First-principles data

* CaCoP₄O₁₂ in C2/c: r2SCAN+U size of the Co NMR quadrupolar coupling CQ 93.1 MHz, highest NQR transition frequency for Co 18.9 MHz
* NbCrFe in Imma: r²SCAN size of the Cr NMR quadrupolar coupling CQ 8.49 MHz, highest NQR transition frequency for Cr 4.27 MHz, EFG Vzz (Fe) -2.97 ×10²¹ V/m², EFG asymmetry parameter η at the Fe site 0.52
* KCu₂TcCl₈ in P1̄: r2SCAN+U+rVV10 size of the Cu NMR quadrupolar coupling CQ 35.8 MHz, highest NQR transition frequency for Cu 18.7 MHz, EFG Vzz (Tc) -7.34 ×10²¹ V/m², EFG asymmetry parameter η at the Tc site 0.33, size of the Tc NMR quadrupolar coupling CQ 22.9 MHz, highest NQR transition frequency for Tc 3.78 MHz
* RhRuNbO6 in P-31c: r²SCAN size of the O NMR quadrupolar coupling CQ 5.43 MHz, highest NQR transition frequency for O 1.50 MHz